Simulation summary

## Na2CaMnAl2P2O10H2F4 (No. 2)
HSE06 results
sizes of the largest moments within atomic spheres (Mn): 4.31 μB

## Ga3Sr6O (No. 36)
HSE06 results
sizes of the largest moments within atomic spheres (Ga): 0.34 μB